First-principles data

At the r2SCAN meta-GGA level, PdNiNb (#59) shows a density of electronic states g(E) within roughly 0.4 eV on either side of the Fermi level of 0.663 states/eV per atom.